Computed values

compound; functional; remark; E_act vs. separately adsorbed reactants [eV]
the reaction Mo(Cp)* + O* → Mo* + cyclo[CH(O)CHCHCHCH]* on Mo(111); r²SCAN+rVV10//rev-vdW-DF2; "the same calculation in rev-vdW-DF2 missed its lab check; a lower path, on which other bonds change too, may exist; only an estimate, as no saddle converged"; 3.63
RuCl2(CO)3* + Si(CH3)3* → RuCl(CO)3* + SiCl(CH3)3* on Ru(0001); optB88-vdW//rev-vdW-DF2; "the same calculation in rev-vdW-DF2 missed its lab check; an earlier saddle may be higher"; 1.40
*CCHCHCCCHO + *O → *CCHCHCCCO + *OH on Rh(211); rev-vdW-DF2; this method missed its lab check; 1.36
the reaction Ir(CH2CHCH2)3* + O* → Ir(CH2CHCH2)2(CH2CCH2)* + OH* on Ir(211); r²SCAN+rVV10//rev-vdW-DF2; "the same calculation in rev-vdW-DF2 missed its lab check; a much lower path may exist"; 2.72